Calculations on the Pd_Zr defect in a-O-Zr (33.3 at.% Zr, balance O) (mean across sites) with hybrid DFT (HSE06) (remark: this method failed its lab check; a learned potential made the glass) yield an effective correlation energy U (charge -1) of 0.12 eV, an effective correlation energy U (charge -2) of 1.70 eV and an effective correlation energy U (charge -3) of 0.02 eV.